{"formula": "CoCu", "sg": "Pmmn", "xc": "TPSS", "calculated band gap [eV]": 0.0}
{"formula": "Pb3S2Se", "sg": "Cmmm, no. 65", "xc": "PET-OMAD-S (machine-learned potential)", "remark": "doubtful", "energy relative to the Imm2 order [meV/atom]": 0.829}